Computed values

La6Sc2SO [Fm-3m] / r2SCAN meta-GGA / average volume per atom: 30.7 Å3/atom
Zn2Al3InO8 [R-3m] / r2SCAN meta-GGA / average volume per atom: 10.2 Å3/atom
potassium magnesium copper selenide KMgCuSe2 [P2/c, monoclinic], at 6 gigapascals / DFT (PBEsol) / average volume per atom: 21.2 Å3/atom
calcium magnesium sulfide Ca2MgS3 [P-3m1, trigonal] / PET-MAD-S 1.6 (machine-learned potential) / average volume per atom: 21.2 Å3/atom